Calculated properties

Q: What does r2SCAN give for a Zn atom (bonded to 3 O; to 4 O without the defect; 2.44 Å from the defect) at an O vacancy (charge +2; the missing O was bonded to 1 In, 1 Ga and 2 Zn; nearest metals In at 2.2 Å, Ga at 2.4 Å, Zn at 2.4 Å, Zn at 2.5 Å and In at 3.6 Å) in a-InGaZnO4 model prepared by cooling at 270 K/ps (remark: such values missed their lab check; a learned potential made the glass)?
A: The C_Q(⁶⁷Zn) is 52.4 MHz and the quadrupole asymmetry parameter η is 0.13.